Calculated properties

interstitial O in amorphous InGaZnO4, at a site where it rests at charge 0 as a peroxide ion, with O bonded to Ga at 1.88 Å, Zn at 2.07 Å, and O bonded to Zn at 2.00 Å, Zn at 2.22 Å; HSE06 (relaxed in HSE06) (remark: a learned potential made the glass; not checked against measurements, and a related check on crystals missed; the RPA puts such levels lower in energy; one site in one model; includes a lasting rearrangement of the glass); (0/2−) defect level below the bottom of the conduction band: 1.10 eV